formula	space group	system	functional	result
TiCr2Co9	P4/mmm	-	r2SCAN	density 9.005 g/cm³; mean distance to the nearest neighbour 2.404 Å; lattice constant a 3.471 Å; lattice constant c 10.44 Å; mean distance from the Co site to its 12 nearest neighbours 2.457 Å
PdS6Br2	P-1, No. 2	uniaxial strain ∥ [001]: +0.5%	HSE06	theoretical smallest direct gap 1.957 eV
Ti3Co4Al	P4/mmm, No. 123	-	PBEsol	density of states within about 0.2 eV of the Fermi level 0.847 states/eV per atom; spin polarisation near the Fermi level 20.81 %; largest spin moment on one atom 0.649 μB
Hf2CoNi3Si4	Cm	+1.5% shear strain between [001] and [010]	r2SCAN	mean distance to the nearest neighbour 2.354 Å; shortest distance from Ni to its first shell of neighbours 2.225 Å; longest distance from Ni to its first shell of neighbours 2.256 Å